| formula | system | functional | remark | result |
|---|---|---|---|---|
| cyclo[C(CH2CH3)(O)CHCHCHCH]* → EtCp* + O* on Ir(111) | - | optB88-vdW//rev-vdW-DF2 | the same calculation in rev-vdW-DF2 missed its lab check | E_a from the adsorbed reactant 0.89 eV |
| N2O adsorbate on the unpassivated Ta-terminated θ-TaN(0001) surface | intact molecule, surface coverage 1.12 nm^-2 | r2SCAN+rVV10 | the surface is metastable, as it has a lower form; at best metastable, as a reacted form is lower in r2SCAN+rVV10 | length of the shortest adsorbate-to-surface N-Ta bond 2.10 Å; length of the shortest adsorbate-to-surface O-Ta bond 2.14 Å; largest change in N–N bond distance upon adsorption 0.259 Å; largest adsorption-induced change in N-O bond length 0.209 Å |
| fluorinated rutile SnO2(110), with 4.7 terminal F and 4.7 bridging F per nm², after adsorbing 1.6 HF per nm² | 1.29 nm² cell | r2SCAN+rVV10 | sensitive to the slab's thickness | modification-induced vacuum level shift, measured against the potential deep inside the slab -0.01 eV |
| hexagonal La2O3 | substitutional Ge impurity at the La site (Ge_{La}) | G₀W₀@r2SCAN + r2SCAN relaxation energies | r2SCAN misplaces the host's 4f levels; the host's gap may be too narrow; not converged with the cell's size; not checked against measurements | trap level E_t − E_v (+/−) 3.43 eV |